cyclo[CCCH2CHCHCHCHCH]_ad + O_ad → cyclo[CCCH2CHCCHCHCH]_ad + OH_ad on the (100) surface of Rh | harmonic transition-state theory on RPBE//rev-vdW-DF2 | lg(kf/s⁻¹) at 200 °C, site-normalised, unit coverages: -0.6 | lg(kf/s⁻¹) at 300 °C, site-normalised, unit coverages: 1.7 | lg(kf/s⁻¹) at 400 °C, site-normalised, unit coverages: 3.4 | log10 of the reverse rate constant in s⁻¹ at 300 °C, per site at unit coverages: 1.3
the reaction Ru(dmpd)2* → Ru(dmpd)* + dmpd* on Ru(0001) precovered with 1.3 dmpd per nm², 1.59 nm² cell, dmpd: 2,4-dimethylpentadienyl | harmonic transition-state theory on optB88-vdW//rev-vdW-DF2 (remark: the same calculation in rev-vdW-DF2 missed its lab check on clean surfaces' barriers; the saddle is mainly another motion than the bond's breaking; may be too fast, as any rise to the separated fragments isn't counted) | log10 of the forward rate coefficient in s⁻¹ at 200 °C: 2.0 | log10 of the forward rate coefficient in s⁻¹ at 300 °C: 4.0 | log10 of the forward rate coefficient in s⁻¹ at 400 °C: 5.3
the reaction Al(N(CH3)2)Cl* → AlCl* + N(CH3)2* on Al/Cu-terminated η2-CuAl(001) (axes b < c < a) | harmonic transition-state theory on r2SCAN+rVV10//rev-vdW-DF2 (remark: the same calculation in rev-vdW-DF2 missed its lab check on barriers) | log10 of the forward rate coefficient in s⁻¹ at 200 °C: -2.3 | log10 of the forward rate coefficient in s⁻¹ at 300 °C: 0.6 | log10 of the forward rate coefficient in s⁻¹ at 400 °C: 2.7 | log10 of the reverse rate constant in s⁻¹ at 300 °C, per site at unit coverages: 7.6
the reaction (Cp)* → cyclo[CCHCHCHCH]* + H* on Si/Ti-terminated C54-TiSi2(131) (axes a < b < c) | harmonic transition-state theory on rev-vdW-DF2 (remark: this method missed its lab check on barriers) | log10 of the forward rate coefficient in s⁻¹ at 200 °C: -1.1 | log10 of the forward rate coefficient in s⁻¹ at 300 °C: 1.2 | log10 of the forward rate coefficient in s⁻¹ at 400 °C: 2.9 | log10 of the reverse rate constant in s⁻¹ at 300 °C, per site at unit coverages: 2.0
Al(acac)(CH3)2 → Al(acac)(CH3) + CH3, all adsorbed on Cu(111), acac: acetylacetonate | harmonic transition-state theory on RPBE//rev-vdW-DF2 (remark: the reactant is unbound in this method, so this means little) | log10 of the forward rate coefficient in s⁻¹ at 200 °C: -0.9 | log10 of the forward rate coefficient in s⁻¹ at 300 °C: 1.3 | log10 of the forward rate coefficient in s⁻¹ at 400 °C: 2.8
SiH3SiH2SiH2* → SiH3SiH2* + SiH2* on Co/Si-terminated CoSi2(110) | harmonic transition-state theory on RPBE//rev-vdW-DF2 (remark: a bond is so stretched that an adsorbate may be little more than its pieces; the barrier may be far too high, as the path may not begin at the reactant's lowest pose) | log10 of the forward rate coefficient in s⁻¹ at 200 °C: 7.2 | log10 of the forward rate coefficient in s⁻¹ at 300 °C: 8.3 | log10 of the forward rate coefficient in s⁻¹ at 400 °C: 9.0 | log10 of the reverse rate constant in s⁻¹ at 300 °C, per site at unit coverages: 4.6
dissociation RhCl(CO)2* → RhCl(CO)* + CO* on the Si-terminated RhSi(011) surface (MnP structure, axis setting b < a < c) precovered with 12.6 Si atoms per nm², supercell area of 1.58 nm² | harmonic transition-state theory on optB88-vdW//rev-vdW-DF2 (remark: the same calculation in rev-vdW-DF2 missed its lab check on clean surfaces' barriers; the surface itself rearranges; an adsorbed state may be short-lived; it may split as it lands; the search may have missed a lower arrangement of the layer; only an estimate, as no saddle converged; may be too fast, as any rise to the separated fragments isn't counted) | log10 of the forward rate coefficient in s⁻¹ at 200 °C: 3.3 | log10 of the forward rate coefficient in s⁻¹ at 300 °C: 5.1 | log10 of the forward rate coefficient in s⁻¹ at 400 °C: 6.4
the reaction CO2* → CO* + O* on Ir(111) precovered with 7.8 CO per nm², 1.03 nm² cell | harmonic transition-state theory on RPBE//rev-vdW-DF2 (remark: the layer rearranges into a higher form than its reference, and a lower one may exist; the reactant is unbound in this method, so this means little) | log10 of the forward rate coefficient in s⁻¹ at 200 °C: -7.7 | log10 of the forward rate coefficient in s⁻¹ at 300 °C: -4.4 | log10 of the forward rate coefficient in s⁻¹ at 400 °C: -2.1
reaction MoCp(CO)2(NO)* + O* → MoCp(CO)(NO)* + CO2* on Mo(321) precovered with 10.8 O per nm², supercell area of 1.67 nm² | harmonic transition-state theory on r2SCAN+rVV10//rev-vdW-DF2 (remark: the same calculation in rev-vdW-DF2 missed its lab check on clean surfaces' barriers; the barrier may be too high, as the path starts above the reactants' lowest state; the layer rearranges into a higher form than its reference, and a lower one may exist; may be too fast, as any rise to the separated fragments isn't counted) | lg(kf/s⁻¹) at 200 °C, site-normalised, unit coverages: -19.3 | lg(kf/s⁻¹) at 300 °C, site-normalised, unit coverages: -13.7 | lg(kf/s⁻¹) at 400 °C, site-normalised, unit coverages: -9.7
the reaction CH2C* → CH2* + C* on Al-terminated Ni2Al3(10-11) | harmonic transition-state theory on optB88-vdW//rev-vdW-DF2 (remark: the same calculation in rev-vdW-DF2 missed its lab check on barriers) | log10 of the forward rate coefficient in s⁻¹ at 200 °C: -3.7 | log10 of the forward rate coefficient in s⁻¹ at 300 °C: -0.7 | log10 of the forward rate coefficient in s⁻¹ at 400 °C: 1.4 | log10 of the reverse rate constant in s⁻¹ at 300 °C, per site at unit coverages: -5.0
reaction Ni(Me-amd)2* → Ni(Me-amd)* + Me-amd* on Al/Ni-terminated NiAl(110) precovered with 7.3 CH3 per nm², 1.64 nm² cell, Me-amd: N,N'-dimethylacetamidinate | harmonic transition-state theory on r2SCAN+rVV10//rev-vdW-DF2 (remark: the same calculation in rev-vdW-DF2 missed its lab check on clean surfaces' barriers; the surface itself rearranges; a bond is so stretched that an adsorbate may be little more than its pieces; the layer rearranges into a higher form than its reference, and a lower one may exist; may be too fast, as any rise to the separated fragments isn't counted) | log10 of the forward rate coefficient in s⁻¹ at 200 °C: 13.0 | log10 of the forward rate coefficient in s⁻¹ at 300 °C: 13.1 | log10 of the forward rate coefficient in s⁻¹ at 400 °C: 13.1
COOH* dissociating to CO2* + H* on Al/Cu-terminated θ-CuAl2(101) | harmonic transition-state theory on r2SCAN+rVV10//rev-vdW-DF2 (remark: the same calculation in rev-vdW-DF2 missed its lab check on barriers) | log10 of the forward rate coefficient in s⁻¹ at 200 °C: 3.9 | log10 of the forward rate coefficient in s⁻¹ at 300 °C: 5.5 | log10 of the forward rate coefficient in s⁻¹ at 400 °C: 6.6 | log10 of the reverse rate constant in s⁻¹ at 300 °C, per site at unit coverages: 2.1
CHCCHCHCHC* → CHCCH* + CHCHC* on N/Ti-terminated TiN(100) | harmonic transition-state theory on r2SCAN+rVV10//rev-vdW-DF2 (remark: the same calculation in rev-vdW-DF2 missed its lab check on barriers) | log10 of the forward rate coefficient in s⁻¹ at 200 °C: -1.7 | log10 of the forward rate coefficient in s⁻¹ at 300 °C: 1.0 | log10 of the forward rate coefficient in s⁻¹ at 400 °C: 2.8 | log10 of the reverse rate constant in s⁻¹ at 300 °C, per site at unit coverages: 7.5
the reaction HCl* → Cl* + H* on Ru/Si-terminated CsCl-type RuSi(110) precovered with 8.2 Cl per nm², 0.97 nm² cell | harmonic transition-state theory on RPBE//rev-vdW-DF2 (remark: the surface itself rearranges; the layer has a lower arrangement that the search missed; the layer rearranges into a higher form than its reference, and a lower one may exist; the search may have missed a lower arrangement of the layer) | log10 of the forward rate coefficient in s⁻¹ at 200 °C: -0.1 | log10 of the forward rate coefficient in s⁻¹ at 300 °C: 1.9 | log10 of the forward rate coefficient in s⁻¹ at 400 °C: 3.3
SiBr3I(a) → SiBr3(a) + I(a) on the Si-terminated (110) face of Mo5Si3 | harmonic transition-state theory on rev-vdW-DF2 (remark: this method missed its lab check on barriers; DFT didn't follow the whole path) | log10 of the forward rate coefficient in s⁻¹ at 200 °C: 11.5 | log10 of the forward rate coefficient in s⁻¹ at 300 °C: 11.7 | log10 of the forward rate coefficient in s⁻¹ at 400 °C: 11.8 | log10 of the reverse rate constant in s⁻¹ at 300 °C, per site at unit coverages: -5.1 | log10 of the reactive sticking probability at 300 °C: 0.0
reaction AlH3(N(CH3)3)* → AlH2(N(CH3)3)* + H* on Al-terminated γ-TiAl(110) precovered with 7.3 Br per nm², supercell area of 1.37 nm² | harmonic transition-state theory on optB88-vdW//rev-vdW-DF2 (remark: the same calculation in rev-vdW-DF2 missed its lab check on clean surfaces' barriers; the surface itself rearranges; the layer rearranges into a lower form than its reference; an adsorbed state may be short-lived; it may split as it lands; the layer has a lower arrangement that the search missed; counts from the reactant's rearranged layer; the top may be too high, as its layer is in a higher form than the reactant's; may include a further rebuilding of the surface; may be too fast, as any rise to the separated fragments isn't counted) | log10 of the forward rate coefficient in s⁻¹ at 200 °C: 9.6 | log10 of the forward rate coefficient in s⁻¹ at 300 °C: 10.2 | log10 of the forward rate coefficient in s⁻¹ at 400 °C: 10.6